amorphous AlOF, ligand transfer F* + SOCl2 → Cl* + SOFCl, which hands Cl to a top Al atom (originally bonded to 4 F and 2 O), 1.39 nm² cell
functional: HSE06-D3(BJ)//r2SCAN+rVV10
remark: not checked against measurements; includes a rearrangement after desorption; one site of one small amorphous model; the starting site has a lower form
energy of the desorbed gaseous product relative to its adsorbed state: -0.39 eV

θ-Al2O3 (space group C2/m), Ga_{i} defect, in the lowest form on its migration path
functional: DFT (PBEsol)
remark: a rival form or path lies close; not checked against measurements
lowest eigenvalue of the elastic dipole tensor in charge state +3, with the Fermi level at the VBM (positive for lattice expansion): 8.0 eV
elastic dipole P_mid (intermediate eigenvalue, positive for outward expansion of the crystal), charge +3, EF = VBM: 19.1 eV
most positive principal value of the elastic dipole tensor for charge state +3, Fermi level pinned at the VBM (positive for an expansive defect): 24.4 eV

H2O2-induced oxidation in water of the Ge–Si linkage in a GeH(OH)2–SiH3 cluster representing SiGe, 3 further explicit waters, etchant at 1 mol/L, multistep oxidation
functional: PBE0-D3(BJ)/SMD//B3LYP-D4
remark: this method missed its lab check; ωB97M-V's barriers for Ge and SiGe are far above those from measured etch rates
largest free energy barrier at 25 °C measured from the reactants or any preceding minimum: 76.1 kJ/mol
log10(k_Eyring/s⁻¹) per bond at 25 °C with 1 mol/L etchant: -0.5

bare Ag(111), ordered monolayer of the thiol C7H8S (R-SH → RS* + ½ H2, R = benzyl), 3.97 molecules per nm², 2 per cell
functional: r2SCAN+rVV10 on rev-vdW-DF2 geometries
remark: not checked against measurements
substrate workfunction (WF) before SAM deposition: 4.55 eV

Si2CN4 (space group Aea2), Ta_{Si} defect
functional: DD-RSH-CAM
remark: spin-orbit coupling matters here, and is left out; less sure for a partly filled d or f shell; the carriers may be the host's own; a charge may not be stable; this method missed its lab check
ε(0/2−) − Ev: 5.41 eV
Ec − ε(0/2−): 2.05 eV
ε(2−/3−) − Ev: 7.04 eV
Ec − ε(2−/3−): 0.42 eV

amorphous-phase ZrSiO4, one H2O molecule, at one cell's bottleneck, in a ring of 2 Zr, 4 Si and 6 O atoms, centred 2.05 Å from the nearest atom of the undisturbed glass, closest contact H to O 1.90 Å
functional: r2SCAN+rVV10
remark: not checked against measurements; a learned potential made the glass; bonds of the glass change; for the intact gas, which may also react with the glass; one of the path's saddles is unconfirmed, so the barrier may be too low; a lower path may be missing
gas permeation barrier, taken as the maximum insertion energy along the easiest path through the glass with respect to the free gas: 0.29 eV
diffusion energy barrier ΔE_diff (top of the easiest pathway through the glass, with the lowest-energy site as zero): 1.44 eV
zero-point vibrational energy correction to the permeation barrier height: 0.12 eV

W at the Rh(111)/TaN(0001) coincidence interface with Ta-terminated WC-type TaN, most stable site, one solute atom per 1.00 nm², matched at 16:13 surface cells, rotated by 13.9°, TaN strained by 1.5% and 1.5%
functional: r2SCAN meta-GGA
remark: an idealized interface, with no sites tried inside the TaN
shortest W-Rh distance from the solute: 2.65 Å
QTAIM charge of the W solute: 1.15 e
V_Voronoi of the W solute: 13.6 Å³

α-quartz SiO2(0001) bearing 9.7 nm⁻² geminal silanols, OH-to-F exchanged at 9.7 nm⁻², one impact of a neutral 25 eV Ar atom, incident along the normal, on a line that passes 1.19 Å from F 1.3 Å above the top and 1.39 Å from Si at the top, slab at 0 K
functional: r2SCAN molecular dynamics
remark: not checked against measurements; one trajectory, not a mean
final translational energy E_f of scattered Ar: 3.61 eV
Ar energy retention on reflection: 14.4 %
Ar reflection angle (from the surface normal): 35 deg
lab-frame scattering angle of reflected Ar w.r.t. its incident direction: 145 deg

4H-SiC, B_{C}–Mg_{Si} center, 4H polytype, charge -2, spin 1/2, on the quasi-cubic site of C and the quasi-cubic site of Si, about C3v symmetry
functional: HSE06 hybrid DFT
net unpaired spin on all boron atoms combined: 0.53 electrons
net unpaired spin on all carbon atoms combined: 0.24 electrons
net unpaired spin on all magnesium atoms combined: 0.11 electrons
net unpaired spin on all silicon atoms combined: 0.12 electrons

monoclinic HfO2, Os_{Hf} defect, charge +2, spin 1, about C1 symmetry, nucleus: O with 1 Os at 1.97 Å and 2 Hf at 2.12 Å, 1.97 Å from the atom with the most spin
functional: r2SCAN on HSE06 geometries
¹⁷O NQCC: -5.47 MHz
local spin population from Voronoi analysis: 0.061 electrons

β-Ga2O3 (space group C2/m), Ca on Ga's site, charge +1, spin 1, on the Ga site with 6 O at a mean 2.00 Å, about C1 symmetry, nucleus: O with 2 Ga at 1.91 to 2.06 Å and 1 Ca at 2.31 Å, with the most spin
functional: DD-PBE0 on HSE06 geometries
¹⁷O A_iso: -30.0 MHz
anisotropic ¹⁷O hyperfine coupling constant b (A∥ = a + 2b): -62.8 MHz
¹⁷O NQCC: -14.2 MHz
local spin population from Voronoi analysis: 0.846 electrons

hydroxylated bixbyite Y2O3(111), with 3.1 bridging OH per nm², band of the skeletal bend at Mo bonded to Cl and three O (mixed with the skeletal bend at Y bonded to six O; Y-O stretch of O bonded to Mo and Y; 2 modes per cell) at the reacting site after the step O-H* + MoO2Cl2 → O-MoO2Cl* + HCl, 1.9 nm² cell
functional: DFT (PBEsol)
remark: not checked against measurements; the product may have lower forms; rough, from few k-points
per-cell infrared absorption intensity summed over x and y in the surface plane: 35 km/mol

wurtzite GaN (space group P63mc), Sc on Ga's site next to Zn on Ga's site, charge 0, spin 1/2, about Cs symmetry
functional: DD-PBE0 on HSE06 geometries
net unpaired spin on all gallium atoms combined: -0.03 electrons
net unpaired spin on all nitrogen atoms combined: 0.98 electrons
net unpaired spin on all scandium atoms combined: 0.01 electrons
net unpaired spin on all zinc atoms combined: 0.04 electrons

isolated Co adatom on Mo(110) whose top layer contains Au at a fraction of 1/4
functional: RPBE
remark: not checked against measurements; functionals disagree on its spin; the added element's arrangement is assumed
Ed (hopping, easiest direction): 0.947 eV
activation barrier for atomic exchange between the adatom and the surface layer: 0.549 eV

silylation channel of the gas-phase MoI4 + Si2H6 reaction leading to Mo(SiH3)I3 + SiH3I
functional: ωB97X-D3(BJ)
Mo–I bond distance (reacting bond, first reactant): 2.53 Å
Mo–I Mayer bond order in the first reactant (reacting bond): 1.28
Hirshfeld charge of Mo in the first reactant: 0.34 e
Si-Si bond length (reacting bond, second reactant): 2.33 Å
Si–Si Mayer BO (reacting bond of reactant 2): 0.95
reaction-site Si charge in the second reactant from Hirshfeld population analysis: 0.2 e

Si0.75Ge0.25(001)/SiO2 heterostructure with the Si0.75Ge0.25 epitaxially strained to Si, O atom (bonded to 3 Si at 1.76 to 1.88 Å; 2.6 Å from the defect's centre; 1.6 Å into the Si0.75Ge0.25 from the interface) at interstitial H (charge +1; 0.4 Å into the amorphous SiO2 from the interface) in a stack
functional: HSE06 hybrid DFT
remark: one small model of the interface; the alloy is an ordered stand-in; includes a wider rearrangement of the stack
ground-state O partial charge from intrinsic atomic orbitals: -0.79 e